Computed values

When PbRb8Br7 [No. 215] is calculated with HSE06 hybrid DFT, the theoretical E_g is 2.04 eV.
When ScBe3N3 [No. 194] is calculated with HSE06 hybrid DFT, the theoretical E_g is 2.47 eV.